Simulation summary

The ligand transfer O* + BF3 → O-BF2* + F*, which hands F to a top Si atom (originally bonded to 4 O) on amorphous SiO₂ (1.4 free OH per nm²) (1.45 nm² surface cell) was studied in ωB97M-V//r2SCAN+rVV10 with a CCSD(T) cluster correction (remark: not checked against measurements; one patch of a glass that a learned potential made; the site is in a strained three-membered ring; the surface is metastable, as it has a lower form), where its E(TS) − E(adsorbed state) equals 0.37 eV, its TS energy relative to separated reactants equals -0.10 eV, its barrier height for the reverse reaction equals 1.80 eV and its highest overall barrier between any state and a later state on the energy profile equals 0.37 eV.